{"formula": "carbon dioxide", "sg": "P4_2/mnm", "xc": "rev-vdW-DF2", "remark": "doubtful", "hole conductivity effective mass (directional harmonic mean) [mₑ]": 2.951}
{"formula": "Ag1 Au8", "sg": "I4/mmm", "case": "under uniaxial strain of +1% in the [110] direction, other dimensions fixed", "xc": "DFT-HSE06", "calculated band-gap energy [eV]": 0.00}
{"formula": "ZrMn6GaPb5", "sg": "P-6m2", "xc": "SevenNet-l3i5 (machine-learned potential)", "remark": "not the ground state", "stiffness matrix element C44 [GPa]": 22.78, "ν_VRH": 0.283, "speed of sound (longitudinal, polycrystalline) [km/s]": 3.314, "polycrystalline transverse sound velocity [km/s]": 1.825, "Debye temperature from elastic constants [K]": 226.8}
{"formula": "Ag1 I6 Na1", "sg": "P-1", "case": "(001) plane strained biaxially by -0.75%", "xc": "MS-PBEl", "electron effective mass m* [mₑ]": 1.07}
{"formula": "Y3Co7Pd2", "sg": "R-3m", "xc": "DFT-HSE06", "remark": "doubtful", "E_f [eV/atom]": -0.35}
{"formula": "Cu7Au", "sg": "P-6m2", "xc": "PBEsol+D3(BJ)", "calculated band-gap energy [eV]": 0.00}
{"formula": "Ta4C3P", "sg": "R-3m", "xc": "DFT-PBEsol", "N(E) within ~0.2 eV of E_F [states/eV per atom]": 0.382, "Voigt–Reuss–Hill shear modulus [GPa]": 137.4, "isotropic Young's modulus in the Voigt–Reuss–Hill (VRH) scheme [GPa]": 355.6, "stiffness matrix element C11 [GPa]": 503.2, "stiffness matrix element C12 [GPa]": 148.3, "stiffness matrix element C13 [GPa]": 208.8}
{"formula": "Mg2LaTaO6", "sg": "C2/m", "xc": "DFT-HSE06", "theoretical density [g/cc]": 5.752, "mean nearest-neighbor separation [Å]": 2.005, "unit-cell edge length a [Å]": 10.93, "cell parameter along the b axis [Å]": 5.342, "c [Å]": 5.200, "cell angle beta (conventional cell) [deg]": 117.9}
{"formula": "Ti3Te4", "sg": "R-3", "xc": "PBEsol+DMFT", "highest long-lived on-site d-electron moment in the paramagnetic (PM) phase [Bohr magnetons]": 0.295, "highest instantaneous on-site magnetic moment of the d electrons [Bohr magnetons]": 1.625, "quasiparticle mass enhancement": 1.284}
{"formula": "Al2 Fe1 Hf2 Ir2 Ni1", "sg": "P-4m2", "xc": "DFT (LDA)", "remark": "doubtful", "maximum local spin moment [Bohr magnetons]": 0.000}
{"formula": "Ag3 Pt2", "sg": "I4/mmm", "xc": "SevenNet-0 (machine-learned potential)", "E_f [eV/atom]": 0.02}
{"formula": "ordered VS0.5Se1.5", "sg": "Pmn2_1", "case": "(001) plane strained biaxially by +1.5%", "xc": "rev-vdW-DF2", "calculated band-gap energy [eV]": 0.00}
{"formula": "tungsten pentoxide", "sg": "C2/c", "case": "(001) plane strained biaxially by -2%", "xc": "DFT-r2SCAN", "N(E) within ~0.4 eV of E_F [states/eV per atom]": 0.337, "E_strain [meV per atom]": 10.96, "average in-plane stress (σ_xx + σ_yy)/2 (tensile > 0) [GPa]": -6.959}
{"formula": "C1 Co3 Li1", "sg": "Pm-3m", "xc": "MS-PBEl", "N(E) within ~0.2 eV of E_F [states/eV per atom]": 0.310, "degree of spin polarisation around E_F [%]": -14.31, "maximum local spin moment [Bohr magnetons]": 1.612}
{"formula": "Be1 Cd1 Pb2 Se4", "sg": "P3m1", "xc": "MVS", "calculated band-gap energy [eV]": 0.90}
{"formula": "S1 Te3 W1 Zr1", "sg": "P3m1", "xc": "r²SCAN+rVV10", "mean atomic volume [Å3/atom]": 25.8}
{"formula": "Al1 Rh2 Ti1", "sg": "Fm-3m", "case": "at the lattice parameters of TiCo2Al", "xc": "TM", "N(E) within ~0.2 eV of E_F [states/eV per atom]": 0.675, "Fermi velocity averaged over the Fermi surface [10⁵ m/s]": 3.170}
{"formula": "tin disulfide", "sg": "P2_1/c", "case": "(100) plane strained biaxially by -3%", "xc": "HSE06+D3", "calculated band-gap energy [eV]": 3.06, "observed": "SnS2 (P-3m1): band gap 2.2 eV (n-type)"}
{"formula": "As1 Cs1 Na2", "sg": "R-3m", "xc": "PBEsol+D3", "structural energy difference relative to the Pmmn form [meV per atom]": 24.03}
{"formula": "Co1 Fe1 Ni1 Pd1", "sg": "P2/m", "xc": "EAM (force field)", "lowest q = 0 optical phonon frequency ν_opt (minus sign if imaginary) [cm-1]": 85.74}
{"formula": "C6H12N2S4", "sg": "P-1", "case": "under 4 GPa", "xc": "DFT (LDA)", "mean atomic volume [Å3/atom]": 8.4}
{"formula": "Au2 Ba3 O1 Sr1", "sg": "C2/m", "xc": "optB88-vdW", "calculated band-gap energy [eV]": 0.00}
{"formula": "Ca2 Co2 O5", "sg": "P4/mmm", "xc": "OFR2", "remark": "not the ground state; doubtful: it includes the strain energy of another functional's geometry", "E_f [eV/atom]": -1.90}
{"formula": "Ca1 N2 Ti1", "sg": "P3m1", "xc": "r²SCAN+rVV10", "electron effective mass m* [mₑ]": 2.23}